Simulation summary

HSE06 on r²SCAN geometries predicts that an O atom (bonded to 1 In and 2 Ga; 3.10 Å from the defect) at an O vacancy (charge 0; the missing O was bonded to 3 In and 1 Ga; nearest metals In at 1.5 Å, In at 2.1 Å, In at 2.4 Å, Ga at 2.8 Å and In at 3.7 Å) in InGaZnO4 quenched into the amorphous state at 270 K ps⁻¹ (remark: such values missed their lab check; a learned potential made the glass) has a quadrupole coupling C_Q of ¹⁷O of 5.51 MHz.